Simulation summary

1. WC (space group P-6m2), dissolved Pd, rich limits set by the pure elements or spontaneous vacancies, ignoring other compounds: r²SCAN (remark: this method missed its lab check) W-rich equilibrium activation enthalpy of diffusion via V_W, with its most stable site as the zero of energy 9.50 eV, C-rich equilibrium activation enthalpy of diffusion via V_W, with its most stable site as the zero of energy 9.04 eV